DFT results

| compound | space group | theory | average DOS within approximately ±0.4 eV of the Fermi level [states/eV per atom] |
|---|---|---|---|
| SnGa3Pd4Ca2 | P-4m2 | PBEsol | 0.489 |